First-principles data

Ir on Al(110) in pseudomorphic registry / RPBE (remark: the same calculation in r2SCAN+rVV10 missed its lab check on wetting; the first layer mixes with or tears the substrate; a form with a torn or sheared substrate is lower) / incremental formation energy per atom of layer 3 vs. unstrained bulk metal: -0.21 eV / energy to add 2 monolayers together from the unstrained bulk metal, per cell with one atom in each: 0.11 eV
pseudomorphic Ir on Ag(110) / PBEsol (remark: the same calculation in r2SCAN+rVV10 missed its lab check on wetting; two layers have merged into one denser, buckled layer) / incremental formation energy per atom of layer 3 vs. unstrained bulk metal: 0.75 eV
coherently strained Re film on bare cubic TaN(100) / rev-vdW-DF2 (remark: the same calculation in r2SCAN+rVV10 missed its lab check on wetting; includes a change of the substrate itself; a form with a torn or sheared substrate is lower; a soft, vacancy-free slab, unlike the real crystal; the slab's layers can slide, which moves energies by 0.2 eV) / incremental formation energy per atom of layer 3 vs. unstrained bulk metal: 0.22 eV
Ta on Ti(0001) in pseudomorphic registry / PBEsol (remark: the same calculation in r2SCAN+rVV10 missed its lab check on wetting; the slab's magnetism may be an artefact; a layer relaxed to another structure in this method) / incremental formation energy per atom of layer 3 vs. unstrained bulk metal: 0.12 eV
Ti on Zr(0001) in pseudomorphic registry / PBEsol (remark: the same calculation in r2SCAN+rVV10 missed its lab check on wetting; a layer relaxed to another structure in this method) / incremental formation energy per atom of layer 3 vs. unstrained bulk metal: 0.18 eV